{"compound": "ordered W0.125Mo0.875N", "space_group": "P-6m2", "system": "+1% uniaxial strain parallel to [0001]", "method": "r2SCAN meta-GGA", "calculated band gap [eV]": 0.0}
{"compound": "SnSi2O6", "space_group": "C222", "method": "optB88-vdW", "calculated band gap [eV]": 3.3}
{"compound": "ScGe2SbTe5", "space_group": "P3m1", "method": "HSE06 hybrid DFT", "calculated band gap [eV]": 0.6}
{"compound": "rock-salt silver(I) chloride", "space_group": "Fm-3m", "system": "in the unit cell of AgBr", "method": "HSE06 hybrid DFT", "calculated band gap [eV]": 2.5, "lab value": "unstrained AgCl (face-centred cubic, Fm-3m): band gap 3.3 eV"}